First-principles data

DFT-HSE06 gives the Al3As5GaIn(11-20) surface in R3m (d_slab = 6.2 Å) an ionization energy of 5.61 eV.
DFT-PBEsol gives the B3 AlP(1 1 0) surface (d_slab = 7.7 Å) an ionization energy of 5.79 eV.
DFT-r2SCAN gives the rock-salt PbSe(0 0 1) surface in Fm-3m (d_slab = 6.2 Å) an ionization energy of 4.59 eV.
DFT-r2SCAN predicts that the (0 0 1) face of galena (PbS) (d_slab = 18.0 Å) has an ionization energy of 4.58 eV. In experiments on PbS (Fm-3m), the ionisation energy is 5 eV (photoemission threshold).
DFT (LDA) predicts that the (110) surface of KF in Fm-3m (20.6 Å film) has an ionization energy of 5.91 eV. Experiment gives KF (Fm-3m) an ionisation energy of 10.44 eV (photoelectric threshold).
PBE0@PBE gives the AlAsGa2P2(0 1 0) surface in Cm (d_slab = 3.9 Å) an ionization energy of 6.42 eV.
PBE0@PBE gives the (11-20) surface of RbKCl2 in R-3m (4.5 Å film) an ionization energy of 7.41 eV.
DFT-PBEsol gives the C2SiTi(11-20) surface in P3m1 (d_slab = 8.1 Å) an ionization energy of 4.38 eV.
DFT (LDA) gives the ordered Mg0.5Zn0.5O(11-20) surface in R-3m (d_slab = 5.9 Å) an ionization energy of 5.12 eV.
HSE06@PBE gives the Pb3SSeTe(11-20) surface in P3m1 (d_slab = 8.6 Å) an ionization energy of 4.99 eV.
r2SCAN+D3(BJ)-ATM gives a sheet of MoPBr in P63mc (1 layer) (remark: doubtful) an ionization energy of 6.24 eV.
DFT-PBEsol predicts that the (001) surface of rock-salt ZnO in Fm-3m (12.8 Å film) has an ionization energy of 5.18 eV. Measurements on ZnO (P63mc) find an ionisation energy of 8 eV (approximate).
DFT-PBE predicts that the wurtzite BN(10-10) surface (d_slab = 13.2 Å) has an ionization energy of 6.58 eV.
PBE+rVV10L predicts that the corundum-type In2O3(0001) surface (d_slab = 7.4 Å) has an ionization energy of 6.62 eV. In experiments on In2O3 (Ia-3), the ionisation energy is 8.15 eV.
PBE+D3(BJ) predicts that an atomically thin sheet of MoSSe in Cm (layer count 5) (remark: doubtful) has an ionization energy of 5.13 eV.
DFT-HSE06 gives an atomically thin sheet of Bi4Sb2Te9 in C2/m (1L) an ionization energy of 5.46 eV.
HSE06@PBE predicts that the (11-20) surface of Al3SbAs2 in P3m1 (8.3 Å film) has an ionization energy of 5.45 eV.
DFT-PBE gives the (1 0 0) face of stishovite (O2Si) (d_slab = 8.5 Å) an ionization energy of 8.64 eV. Experimentally, O2Si (amorphous) has an ionisation energy of 9.4 eV.
DFT-PBEsol gives the O3Y2(0001) surface in R-3c (d_slab = 15.2 Å) an ionization energy of 3.52 eV.
DFT-PBE gives a (100) film of Ga2PAs (about 8 Å thick ({11-20} on the underlying hexagonal axes), with N for the outermost As) an ionization energy of 5.37 eV.
PW91 gives an atomically thin sheet of In6SSe5 (remark: doubtful) an ionization energy of 6.12 eV.
DFT-PBEsol gives the As2In3N(1 0 0) surface in Imm2 (d_slab = 8.1 Å) an ionization energy of 5.09 eV.
PBEsol+D3(BJ) predicts that an atomically thin sheet of 4H-S2Sn (layer count 3) (remark: doubtful) has an ionization energy of 6.51 eV. In experiments on S2Sn (P-3m1), the ionisation energy is 6.44 eV (single crystal, 300 K, slight surface contamination, possible band bending, XPS).
DFT (LDA) predicts that the As3GaIn2(11-20) surface in P3m1 (d_slab = 4.3 Å) has an ionization energy of 5.33 eV.
DFT (LDA) gives a sheet of Cd2AsPSe6 in R3 (2 layers) (remark: doubtful) an ionization energy of 6.05 eV.
PBE0@PBE gives the (110) surface of zinc-blende GaP in F-43m (5.8 Å film) an ionization energy of 6.16 eV. In experiments on the (110) surface of GaP (F-43m), the ionisation energy is 5.98 eV (single crystal, (110) face, 1x1 surface).
DFT (LDA) predicts that the ordered Ge0.25Si0.75(1 1 0) surface in Pmma (film thickness: 6.9 Å, termination: H) has an ionization energy of 5.55 eV.
DFT-HSE06 predicts that the MgTe(1 1 0) surface in F-43m (d_slab = 20.7 Å) has an ionization energy of 6.39 eV.
PBE+D2 gives an atomically thin sheet of ordered SnS0.5Se1.5 in Pm (layer count 2) (remark: doubtful) an ionization energy of 6.09 eV.
PBE+D3 gives a sheet of Sb2S3 in R-3m (2 layers) an ionization energy of 5.78 eV.
DFT-PBE predicts that the (110) surface of GaAlN2 in P4/mmm (6.2 Å film) has an ionization energy of 4.25 eV.
LAK gives the GaSb(1 1 0) surface (d_slab = 4.3 Å) an ionization energy of 4.90 eV. In the lab, the (110) surface of GaSb (F-43m) shows an ionisation energy of 4.76 eV (single crystal, (110) face, photoelectric threshold).